PBEsol run on Mg2PbHg4Te7 [R3m] (remark: doubtful: the gap is so narrow that the bands may be crossed or inverted) finished: theoretical minimum direct band gap = 0.033 eV
PET-MAD-S 1.6 (machine-learned potential) run on orthorhombic Zn₃CdCsAs₃ [Pmm2] (remark: without LO-TO splitting) finished: highest Γ-point phonon frequency = 216 cm⁻¹